the Y2BiO2(101) surface in I4/mmm, tetragonal (terminated by a half layer of Bi over O) was studied in r2SCAN meta-GGA, where its mean in-plane tensile surface stress equals 0.8 N/m.
Within r2SCAN meta-GGA, the La3Al11(100) surface in Immm, orthorhombic (terminated by La3Al11 over La3Al11) is found to have a mean in-plane tensile surface stress of 1.7 N/m.
Within r2SCAN+rVV10, the Cd2Sn2SbP3(001) surface in C2, monoclinic (terminated by a half layer of Sb over Cd) is found to have a mean in-plane tensile surface stress of 2.1 N/m.
Within r2SCAN meta-GGA, the Zr10Ga6N(10-11) surface in P-31m, trigonal (terminated by Zr over ZrGa) is found to have a mean in-plane tensile surface stress of 1.1 N/m.
the K3HoV2O8(0001) surface in P-3m1, trigonal (terminated by a half layer of K over O) was studied in r2SCAN meta-GGA (remark: 4f levels left out), where its mean in-plane tensile surface stress equals 0.1 N/m.
Within r2SCAN meta-GGA, the AgHg2AlS4(001) surface in I-42m, tetragonal (terminated by a half layer of Hg over 2 S) is found to have a mean in-plane tensile surface stress of 0.1 N/m.
the Ba5LaO6(10-1) surface in C2/m, monoclinic (terminated by O over Ba5LaO4) was studied in r2SCAN meta-GGA, where its mean in-plane tensile surface stress equals 1.7 N/m.
Within r2SCAN+rVV10, the K(NH3)2NH2(010) surface in C2221, orthorhombic (terminated by 2 H over 2 N) is found to have a mean in-plane tensile surface stress of 0.3 N/m.